1. A-lanthanum sesquioxide, zirconium-oxygen pair (Zr_La–O_i), charge 0, spin 1/2, about Cs symmetry, nucleus: La with 7 O at 2.33 to 2.91 Å, 5.29 Å from the atom with the most spin: HSE06 (remark: this charge is never the stable one; the isotropic part lacks core polarization) isotropic hyperfine constant a_iso of ¹³⁹La -5.72 MHz, lanthanum-139 axial hyperfine parameter b (with A∥ = a + 2b) 0.43 MHz